amorphous InGaZnO4 (cooled at 270 K/ps), In atom (with a share of the trapped electrons; neighbours O at 2.17, 2.24, 2.25 and 2.55 Å; nearest metal In at 2.86 Å; 0.99 Å from the defect) at an O vacancy (charge 0; the missing O was bonded to 2 In and 1 Ga; nearest metals In at 1.0 Å, In at 2.2 Å, Ga at 2.9 Å, Ga at 3.4 Å and Zn at 3.7 Å); LAK ΔSCF on r2SCAN geometries (remark: not checked against measurements; a learned potential made the glass; the structure isn't a minimum in HSE06); In 3d binding energy relative to the average for indium in the defect-free film -0.13 eV